| compound | symmetry | method | remark | result |
|---|---|---|---|---|
| Cu₂CdSnSe₂S₂ | C2 | HSE06 with spin–orbit coupling | - | intrinsic conductivity per unit relaxation time (σ/τ) along the best-conducting principal axis at T = 600 K 0.0014 ×10¹⁸ per Ω m s; intrinsic conductivity per unit relaxation time (σ/τ) along the best-conducting principal axis at T = 900 K 0.038 ×10¹⁸ per Ω m s; second-highest principal conductivity over scattering time at 600 K without doping 0.0012 ×10¹⁸ per Ω m s; second-highest principal conductivity over scattering time at 900 K without doping 0.035 ×10¹⁸ per Ω m s; undoped σ/τ along the least conducting axis at 600 K 0.0012 ×10¹⁸ per Ω m s; undoped σ/τ along the least conducting axis at 900 K 0.034 ×10¹⁸ per Ω m s |
| indium(III) telluride | I4₁md | r2SCAN with spin–orbit coupling | - | σ/τ (undoped, 900 K) 0.0021 ×10¹⁸ per Ω m s |
| CaSc₂Te₄ | P2/m | HSE06 with spin–orbit coupling | - | intrinsic conductivity per unit relaxation time (σ/τ) along the best-conducting principal axis at T = 300 K 4.7e-05 ×10¹⁸ per Ω m s; intrinsic conductivity per unit relaxation time (σ/τ) along the best-conducting principal axis at T = 600 K 0.026 ×10¹⁸ per Ω m s; intrinsic conductivity per unit relaxation time (σ/τ) along the best-conducting principal axis at T = 900 K 0.29 ×10¹⁸ per Ω m s; second-highest principal conductivity over scattering time at 300 K without doping 4e-05 ×10¹⁸ per Ω m s; second-highest principal conductivity over scattering time at 600 K without doping 0.022 ×10¹⁸ per Ω m s; second-highest principal conductivity over scattering time at 900 K without doping 0.24 ×10¹⁸ per Ω m s |
| LaAgTeS | R-3m | r2SCAN with spin–orbit coupling | - | σ_a/τ (undoped, 900 K) 0.00022 ×10¹⁸ per Ω m s; undoped electrical conductivity over relaxation time along the c axis at 900 K 5.4e-05 ×10¹⁸ per Ω m s |
| Pr₂Ti₂O₅S₂ | I4/mmm | r2SCAN with spin–orbit coupling | The undoped crystal's own electrons and holes change the coefficient by 10 μV/K or more up to 10¹⁸ per cm³ at 900 K, and the second set's often at heavier doping and lower temperature too. Those values hang on the gap, and on giving electrons and holes the same relaxation time. r2SCAN usually makes a gap too narrow. In the DFT code and without spin-orbit coupling, HSE06 gives these bands a gap of 2.05 eV | σ_a/τ (undoped, 600 K) 0.00018 ×10¹⁸ per Ω m s; σ_a/τ (undoped, 900 K) 0.012 ×10¹⁸ per Ω m s; undoped electrical conductivity over relaxation time along the c axis at 600 K 9.9e-07 ×10¹⁸ per Ω m s; undoped electrical conductivity over relaxation time along the c axis at 900 K 0.00016 ×10¹⁸ per Ω m s |
| Ba₂SrCaSb₂O | Immm | r2SCAN with spin–orbit coupling | The undoped crystal's own electrons and holes change the coefficient by 10 μV/K or more up to 10¹⁹ per cm³ at 900 K, and the second set's often at heavier doping and lower temperature too. Those values hang on the gap, and on giving electrons and holes the same relaxation time. r2SCAN usually makes a gap too narrow. HSE06 gives these bands a gap of 0.76 eV | undoped electrical conductivity over relaxation time along the c axis at 300 K 3.7e-06 ×10¹⁸ per Ω m s; undoped electrical conductivity over relaxation time along the c axis at 600 K 0.0021 ×10¹⁸ per Ω m s; undoped electrical conductivity over relaxation time along the c axis at 900 K 0.021 ×10¹⁸ per Ω m s |
| Ba2InSbSe5 | Cmc21 | HSE06 with spin–orbit coupling | - | σ_a/τ (undoped, 900 K) 0.0018 ×10¹⁸ per Ω m s; undoped conductivity σ along lattice vector b divided by scattering time τ at 900 K 0.00014 ×10¹⁸ per Ω m s; undoped electrical conductivity over relaxation time along the c axis at 900 K 0.00062 ×10¹⁸ per Ω m s |
| Ge₂TeS₂ | Cc | HSE06 with spin–orbit coupling | - | intrinsic conductivity per unit relaxation time (σ/τ) along the best-conducting principal axis at T = 900 K 0.00020 ×10¹⁸ per Ω m s; second-highest principal conductivity over scattering time at 900 K without doping 0.00011 ×10¹⁸ per Ω m s; undoped σ/τ along the least conducting axis at 900 K 3.7e-05 ×10¹⁸ per Ω m s |
| Sr2SnSe3 | Immm | r2SCAN with spin–orbit coupling | - | σ/τ (undoped, 900 K) 0.0034 ×10¹⁸ per Ω m s |
| LaY₂In₃Te₆ | C2/m | HSE06 with spin–orbit coupling | - | intrinsic conductivity per unit relaxation time (σ/τ) along the best-conducting principal axis at T = 300 K 0.011 ×10¹⁸ per Ω m s; intrinsic conductivity per unit relaxation time (σ/τ) along the best-conducting principal axis at T = 600 K 0.39 ×10¹⁸ per Ω m s; intrinsic conductivity per unit relaxation time (σ/τ) along the best-conducting principal axis at T = 900 K 1.6 ×10¹⁸ per Ω m s; second-highest principal conductivity over scattering time at 300 K without doping 0.0095 ×10¹⁸ per Ω m s; second-highest principal conductivity over scattering time at 600 K without doping 0.37 ×10¹⁸ per Ω m s; second-highest principal conductivity over scattering time at 900 K without doping 1.5 ×10¹⁸ per Ω m s |
| Cu₂B₂Se₃S | C2 | r2SCAN with spin–orbit coupling | - | intrinsic conductivity per unit relaxation time (σ/τ) along the best-conducting principal axis at T = 900 K 0.00024 ×10¹⁸ per Ω m s; second-highest principal conductivity over scattering time at 900 K without doping 0.00021 ×10¹⁸ per Ω m s; undoped σ/τ along the least conducting axis at 900 K 0.00014 ×10¹⁸ per Ω m s |
| Nb₂S₉ | P-1 | r2SCAN with spin–orbit coupling | The undoped crystal's own electrons and holes change the coefficient by 10 μV/K or more up to 10¹⁸ per cm³ at 900 K, and the second set's often at heavier doping and lower temperature too. Those values hang on the gap, and on giving electrons and holes the same relaxation time. r2SCAN usually makes a gap too narrow. HSE06 gives these bands a gap of 2.04 eV | σ/τ (undoped, 600 K) 1.6e-05 ×10¹⁸ per Ω m s; σ/τ (undoped, 900 K) 0.0016 ×10¹⁸ per Ω m s |